DFT results

crystal & symmetry & theory & remark & mixing enthalpy with respect to Imm2 CdZn$_{2}$Te$_{3}$ and Imm2 CdMg$_{2}$Te$_{3}$ [meV/atom] \\
\hline
Cd2Mg3ZnTe6 & P1 & DFT-LDA & doubtful: it includes the strain energy of another functional's geometry & 5.598 \\